We ran WC on a (001) slab of In2WO6 in P4_2/mnm (d_slab = 9.6 Å) (remark: doubtful: it includes the strain energy of another functional's geometry) and found that its surface energy is 1.22 J/m2.